First-principles data

1. α-quartz silica (No. 154), (Zr_{Si} + Li_{i}) complex, spin-polarized, total moment 1 μB at charge state 0 and 0 μB at charge state -1: HISS mass-weighted displacement ΔQ between charge states 0 and -1 10.84 amu^½ Å, largest atom displacement on changing charge state, 0/-1 1.63 angstrom